Computed values

With r2SCAN+D3(BJ)-ATM, we obtain for Cd₃Ga₂GeO₈ [#8] a theoretical width of the largest electronic gap close to EF of 1.034 eV and a theoretical occupied-unoccupied gap of 1.034 eV. Calculations on a 2D sheet of ZnBi₂F₁₂ with BEEF-vdW yield a CBM depth below vacuum of 8.40 eV. With DFT (PBEsol), we obtain for a neutral O vacancy (next to 2 Cr) in WCr2BiO8 [Cmmm] (24-atom cell) a DOS within ~0.4 eV of EF of 0.239 states/eV per atom, a degree of spin polarisation around EF of 79.51 %, a total spin magnetic moment of the cell of 12 Bohr magnetons and a largest on-site spin moment of 2.351 Bohr magnetons. Calculations on Y₃CBi (10-10) [#194] (thickness t = 17.5 Å) with DFT (PBEsol) yield a surface energy of 0.65 J m⁻².